DFT results

RuF3/RuAl(110) with mixed Al/Ru termination
functional: detailed balance with unit sticking on RPBE//rev-vdW-DF2
remark: the same calculation in rev-vdW-DF2 missed its lab check on binding energies
log10 of the rate constant for desorption in s⁻¹ at 200 °C: -22.9
log10 of the rate constant for desorption in s⁻¹ at 300 °C: -15.6
log10 of the rate constant for desorption in s⁻¹ at 400 °C: -10.5